α-TeO2, As_Te defect by G₀W₀@r²SCAN + r²SCAN relaxation energies (remark: the host's gap may be too narrow; not converged with the cell's size; not checked against measurements) -> E(+/-) - E_VBM 1.47 eV
substitutional Mn on the Hf site in freestanding 1T-HfS2 monolayer by r²SCAN+rVV10 (remark: such values missed their lab check) -> E(2+/0) - E_VBM -0.54 eV, E_CBM - E(2+/0) 2.17 eV, CTL (+2/0) w.r.t. vacuum -7.25 eV
ferroelectric LiNbO3 (space group R3c), In on Li's site by DD-RSH-CAM -> E(2+/+) - E_VBM 5.12 eV, E_CBM - E(2+/+) 1.17 eV
2H-WSe2 (space group P63/mmc), Sb_Se defect by r²SCAN+rVV10 with HSE06 band edges + a hydrogenic model with r²SCAN's band mass (remark: this method missed its lab check) -> acceptor ionization energy (0/-) 0.09 eV, E_CBM - E(0/-) 1.41 eV
substitutional defect Fe_Mo in an unsupported 2H-MoSe2 sheet one monolayer thick by HSE06 (remark: such values missed their lab check) -> E(2+/+) - E_VBM -0.51 eV, E_CBM - E(2+/+) 2.48 eV, CTL (+2/+1) w.r.t. vacuum -6.23 eV, E(+/0) - E_VBM 0.40 eV, donor ionization energy (+/0) 1.58 eV, CTL (+1/0) w.r.t. vacuum -5.33 eV
Pb2ZrTiO6 (space group R3m), Al_Pb defect, on the 3a site with 9 O neighbours at a mean 2.77 Å by r²SCAN with HSE06 band edges + a polaron self-interaction correction (remark: the host's gap is unsure; this method missed its lab check) -> E(+/0) - E_VBM 3.17 eV, donor ionization energy (+/0) 0.70 eV
α-Al2O3, Fe_Al defect by r²SCAN with HSE06 band edges (remark: less sure for a partly filled d or f shell; the host's gap may be too narrow; this method missed its lab check) -> E(2+/+) - E_VBM 1.19 eV, E_CBM - E(2+/+) 6.92 eV, E(+/0) - E_VBM 1.88 eV, donor ionization energy (+/0) 6.23 eV, acceptor ionization energy (0/-) 4.58 eV, E_CBM - E(0/-) 3.53 eV
4H-SiC (space group P63mc), interstitial Ru by G₀W₀@r²SCAN + r²SCAN relaxation energies (remark: a lower state may be missing; less sure for a partly filled d or f shell; the host's gap may be too narrow; not converged with the cell's size; not checked against measurements) -> E(-/2-) - E_VBM 2.64 eV
alpha-quartz SiO2 (space group P3221), F on O's site next to a vacancy of O, in its lowest form at each charge by r2SCAN (remark: its two charges lie on unlike sites or axes; not checked against measurements) -> acceptor ionization energy (0/-) 4.57 eV, pressure coefficient of the (0/-1) charge transition level with respect to the valence band edge -69 meV/GPa, d(E_C − E_T)/dp, 0/-1 level 162 meV/GPa
substitutional defect Y_S in an unsupported 2H-MoS2 sheet one monolayer thick by dielectric-dependent range-separated hybrid r²SCAN (remark: such values missed their lab check) -> E(+/0) - E_VBM 0.97 eV, donor ionization energy (+/0) 1.78 eV, CTL (+1/0) w.r.t. vacuum -5.69 eV, acceptor ionization energy (0/-) 2.03 eV, E_CBM - E(0/-) 0.72 eV, CTL (0/-1) w.r.t. vacuum -4.63 eV
wurtzite CdS, Cr_Cd defect by DD-RSH-CAM (remark: less sure for a partly filled d or f shell; this method missed its lab check) -> E(+/0) - E_VBM 0.80 eV, donor ionization energy (+/0) 2.01 eV [experimental value: CdS (P63mc): defect level above the valence band = 1.47 eV (for Cr, donor (0/+), substitutional on cation site)]
zinc-blende AlAs (space group F-43m), H on As's site by G₀W₀@r²SCAN + r²SCAN relaxation energies (remark: not converged with the cell's size; not checked against measurements) -> E(2+/0) - E_VBM 1.03 eV
hexagonal BN, Fe_B defect by r²SCAN+rVV10 with HSE06 band edges (remark: less sure for a partly filled d or f shell; a charge may not be stable; an unsure finite-size correction; the host's gap may be too narrow; this method missed its lab check) -> E(2+/+) - E_VBM 0.05 eV, E_CBM - E(2+/+) 5.46 eV
monoclinic HfO2 (space group P21/c), interstitial C, net spin 0 μB at charge +4 and 1 μB at charge +3, in a metastable form at charge +4 by DD-r²SCAN (remark: one charge is never the lowest (negative U)) -> E(4+/3+) - E_VBM 2.84 eV, E_CBM - E(4+/3+) 3.74 eV
Se on W's site in free-standing monolayer WSSe (Janus 2H) by dielectric-dependent range-separated hybrid r²SCAN (remark: such values missed their lab check) -> E(+/0) - E_VBM 0.57 eV, donor ionization energy (+/0) 2.20 eV, CTL (+1/0) w.r.t. vacuum -5.55 eV, acceptor ionization energy (0/-) 1.72 eV, E_CBM - E(0/-) 1.04 eV, CTL (0/-1) w.r.t. vacuum -4.39 eV
InGaZnO4 (space group P2/m), Co on Ga's site, with its cations ordered, net spin 4 μB at charge 0 and 3 μB at charge -1 by HSE06 -> acceptor ionization energy (0/-) 2.09 eV, E_CBM - E(0/-) 0.93 eV
ZrO2 (space group P42/nmc), Rh on Zr's site by r²SCAN with HSE06 band edges (remark: less sure for a partly filled d or f shell; an unsure finite-size correction; the host's gap may be too narrow) -> E(7+/6+) - E_VBM 0.72 eV, E_CBM - E(7+/6+) 4.99 eV
ordered Hf0.5Zr0.5O2 (space group P-1), Au_Hf defect, an ordered alloy by G₀W₀@r²SCAN + r²SCAN relaxation energies (remark: spin-orbit coupling matters here, and is left out; less sure for a partly filled d or f shell; the host's gap may be too narrow; not converged with the cell's size; not checked against measurements) -> E(+/-) - E_VBM 1.26 eV
rhombohedral YOF (space group R-3m), Mo_Y defect by DD-RSH-CAM (remark: less sure for a partly filled d or f shell; a charge may not be stable; the carriers may be the host's own; the host's gap may be too wide) -> E(2-/3-) - E_VBM 8.11 eV, E_CBM - E(2-/3-) 0.42 eV, E(3-/4-) - E_VBM 8.18 eV, E_CBM - E(3-/4-) 0.35 eV
Cl on S's site in free-standing monolayer 1T-SnS2 by dielectric-dependent range-separated hybrid r²SCAN (remark: a shallow level, mostly set by the cell's size; depends on the cell's size; such values missed their lab check) -> E(+/0) - E_VBM 2.69 eV, donor ionization energy (+/0) 0.90 eV, CTL (+1/0) w.r.t. vacuum -5.34 eV
bixbyite In2O3 (space group Ia-3), interstitial P by HSE06 (remark: a lower state may be missing; may be too deep; a charge may not be stable; the host's gap may be too narrow; a less sure level; this method missed its lab check) -> E(4+/3+) - E_VBM 2.18 eV, E_CBM - E(4+/3+) 0.42 eV
beta-Si3N4 (space group P63/m), K_Si defect by r²SCAN with HSE06 band edges + a polaron self-interaction correction (remark: an unsure finite-size correction; the host's gap may be too narrow) -> E(2-/3-) - E_VBM 3.11 eV, E_CBM - E(2-/3-) 2.66 eV
cubic Y2O3 (space group Ia-3), Si_i defect by r²SCAN with HSE06 band edges (remark: a lower state may be missing; a charge may not be stable; the host's gap may be too narrow) -> acceptor ionization energy (0/-) 4.80 eV, E_CBM - E(0/-) 0.85 eV, E(-/2-) - E_VBM 4.83 eV, E_CBM - E(-/2-) 0.83 eV
oxygen interstitial (O_i) in a-In-Ga-Zn-O with In:Ga:Zn = 2:1:3, at a site where it rests at charge 0 as a peroxide ion, with O bonded to Zn at 1.90 Å, Zn at 2.05 Å, and O bonded to Zn at 2.08 Å, Zn at 2.12 Å, In at 2.14 Å by HSE06 (remark: a learned potential made the glass; not checked against measurements, and a related check on crystals missed; one site in one model) -> E(0/2-) - E_VBM 1.29 eV
MgO (space group Fm-3m), interstitial Au by HSE06 (remark: a lower state may be missing; spin-orbit coupling matters here, and is left out; less sure for a partly filled d or f shell; a charge may not be stable; the host's gap may be too narrow; this method missed its lab check) -> acceptor ionization energy (0/-) 5.24 eV, E_CBM - E(0/-) 1.30 eV
rutile SnO2 (space group P42/mnm), Al_i defect by HSE06 + a hydrogenic model with r²SCAN's band mass (remark: a lower state may be missing; the host's gap may be too narrow; this method missed its lab check) -> E(3+/2+) - E_VBM 2.64 eV, E_CBM - E(3+/2+) 0.22 eV, E(2+/+) - E_VBM 2.76 eV, E_CBM - E(2+/+) 0.10 eV, E(+/0) - E_VBM 2.84 eV, donor ionization energy (+/0) 0.03 eV
alpha-Ge, Co_Ge defect by DD-RSH-CAM (remark: an unsure finite-size correction; spin-orbit coupling matters here, and is left out; may be too deep; less sure for a partly filled d or f shell; this method missed its lab check) -> acceptor ionization energy (0/-) 0.06 eV, E_CBM - E(0/-) 0.66 eV [experimental value: Ge (Fd-3m): defect level above the valence band = 0.25 eV (for Co, acceptor, first level), defect level below the conduction band = 0.31 eV (for Co, acceptor)]
bixbyite Dy2O3, F_i defect by r²SCAN with HSE06 band edges + a polaron self-interaction correction (remark: a lower state may be missing; the host's gap may be too narrow; 4f levels left out) -> acceptor ionization energy (0/-) 0.95 eV, E_CBM - E(0/-) 4.50 eV
fluorite CeO2, N_O defect by DD-RSH-CAM (remark: r2SCAN misplaces the host's 4f levels; a charge may not be stable; this method missed its lab check) -> E(4+/3+) - E_VBM 2.07 eV, E_CBM - E(4+/3+) 3.07 eV, E(3+/2+) - E_VBM 2.10 eV, E_CBM - E(3+/2+) 3.03 eV
ordered Ge0.25Si0.75 (space group P-4m2), P_i defect, an ordered alloy by HSE06 (remark: a lower state may be missing; a charge may not be stable; this method missed its lab check) -> E(+/0) - E_VBM 0.46 eV, donor ionization energy (+/0) 0.46 eV, acceptor ionization energy (0/-) 0.54 eV, E_CBM - E(0/-) 0.38 eV
B4C (space group Cm), Al_i defect by DD-RSH-CAM (remark: a lower state may be missing; a charge may not be stable; this method missed its lab check) -> E(2-/3-) - E_VBM 4.00 eV, E_CBM - E(2-/3-) 0.01 eV
interstitial Zn solute atom in hydrogenated amorphous silicon carbonitride SiCN:H (21% H), mean over cells' lowest sites by r2SCAN (remark: not checked against measurements; the glass is a bond-switching model; the guest binds to a flaw of the glass in some cells) -> E(2+/0) - E_VBM 0.56 eV